Computed values

## clean W(110) surface, surface W atom (bonded to 10 W, and to 2 C of the adsorbate; level with the adsorbate-free surface's top heavy atom; one of 2 alike) beside intact adsorbed 3-hexyne, at a coverage of 0.88/nm²
PBEsol ΔSCF on r2SCAN+rVV10 geometries results
remark: its lab check passed, but had no case like this
Fermi-referenced W 4f7/2 XPS binding energy calibrated to a single measured peak: 31.36 eV
W 4f7/2 binding energy shift relative to the substrate peak: -0.03 eV